According to RPBE ΔSCF on r²SCAN+rVV10 geometries, a surface Ir atom (bonded to 9 Ir, and to Cl of the adsorbate; level with the adsorbate-free surface's top heavy atom; one of 6 alike) beside the adsorbed product of the step WCl4* → WCl3* + Cl* (earlier: WCl5 dissociates at its bond to Cl) on bare Ir(111) surface (coverage 0.98 per nm²) (remark: its lab check passed, but had no case like this; the product may have lower forms) has an Ir 4f7/2 core-level binding energy relative to E_F (calibrated against one experimental peak) of 60.47 eV and an Ir 4f7/2 core-level shift with respect to the substrate line of -0.34 eV.